Computed values

When cadmium on the magnesium site (Cd_Mg) (next to 4 Mg and 4 Zr) in cubic Mg2ZrRh [#216] (1 out of 16) is calculated with MS-PBEl, the density of states within about 0.4 eV of the Fermi level is 0.804 states/eV per atom.

When the (10-10) hexagonal Y3Rh2PdIn3 surface [#189] (19.4 Å thick) is calculated with DFT-r2SCAN, the density of states within about 0.2 eV of the Fermi level is 0.669 states/eV per atom.

When orthorhombic NbV5IrAu [#25] is calculated with DFT-r2SCAN, the bulk modulus is 225 GPa.

When gallium on the cadmium site (Ga_Cd) (site 5 of 7) in rhombohedral Cd7STe6 [#160] (1 out of 21) is calculated with PBEsol+D3(BJ) (remark: doubtful: it includes the strain energy of another functional's geometry), the substitution energy is 0.5 eV.

When Co substituting for Cu in Nb2Ni9Cu [P4/mmm] (1 in 4) is calculated with DFT-PBEsol, the density of states within about 0.4 eV of the Fermi level is 0.625 states/eV per atom, the spin polarisation near the Fermi level is -20.57 %, the net spin moment of the cell is 3.736 μB and the largest spin moment on one atom is 1.954 μB.

When a film, in (100) orientation, of CuAsSe2 (around 8 Å in thickness, indices relative to the ordered structure's axes, outermost As exchanged for P) is calculated with DFT-PBEsol, the mean distance to the nearest neighbour is 2.325 Å, the height between the outermost atoms is 6.048 Å and the distance from a replaced site to the nearest atom of the rest of the film is 2.265 Å.

When Ti6Sn2O [Fm-3m] is calculated with r²SCAN+D3(BJ)-ATM, the density of states within about 0.4 eV of the Fermi level is 1.066 states/eV per atom.

We ran DFT-PBEsol on a neutral missing magnesium atom (v_Mg) (next to 3 S and 1 Se) in rhombohedral Mg3Zn4S2Se5 [#160] (calculated in a cell of 42 atoms) (remark: doubtful: the moment doesn't fit the electron count, so bands are partly filled on this k-mesh) and found that its net spin moment of the cell is 1.714 μB and its largest spin moment on one atom is 0.261 μB.

When the (100) surface of BaAg2Bi2 [P4/nmm] (9.9 Å film) is calculated with optB88-vdW, the work function is 4.0 eV.

We ran PET-OMat-S (machine-learned potential) on orthorhombic LaScZrPt2 [#22] and found that its volume is 23 Å³ per atom.

We ran DFT-HSE06 on the (0001) hexagonal Mg2RuIn surface [#194] (12.5 Å thick) and found that its work function is 3.3 eV.

When the (110) tetragonal Ir3InAl2 surface [#123] (8.4 Å thick) is calculated with DFT-HSE06, the work function is 4.9 eV.

We ran DFT-HSE06 on the (001) tetragonal Ba4InO surface [#88] (4.5 Å thick) and found that its work function is 2.2 eV.

We ran DFT-PBEsol on N substituting for C (site 3 of 4) in Hf2Ti3Nb3C4 [P3m1] (1 in 16) and found that its density of states within about 0.4 eV of the Fermi level is 0.678 states/eV per atom.

We ran DFT-r2SCAN on the (101) tetragonal HfTa4Nb5 surface [#123] (12.9 Å thick) and found that its surface energy is 2.4 J/m².

When tetragonal Nb4Ni3PtSi8 [#121] is calculated with SOGGA, the formation energy is -0.7 eV per atom.